Crystal, System, Theory, Remark, Quadrupole coupling eQVzz/h of ³⁵Cl [MHz]
alpha-alumina, "Zn dopant on an Al site next to a Cl dopant on an O site (Zn_{Al}–Cl_{O}), charge +1, spin 1/2, about C1 symmetry, nucleus: Cl with 3 Al at 2.14 to 2.25 Å and 1 Zn at 2.41 Å, part of the defect, 2.7 Å from the atom with the most spin", DD-PBE0 on HSE06 geometries, "the sign means little, as η is near 1", 12.8